First-principles data

hybrid DFT (HSE06) predicts that Ge on Si's site in α-quartz SiO2 (P3221) (charge -1, spin 1/2, about C1 symmetry, nucleus: O with 1 Si at 1.58 Å and 1 Ge at 1.81 Å, 1.81 Å from the atom with the most spin) (remark: a lower, rearranged state exists) has a spin-up minus spin-down p occupation in the atom's PAW sphere of 0.014 electrons.

r²SCAN with semicore states predicts that an O atom (bonded to 2 In and 2 Zn at 2.00 to 2.25 Å) in amorphous InGaZnO4 (cooled at 3 K/ps) (defect-free, quenched sample 5) (remark: such values missed their lab check; a learned potential made the glass) has a ¹⁷O QCC (C_Q) of 2.53 MHz.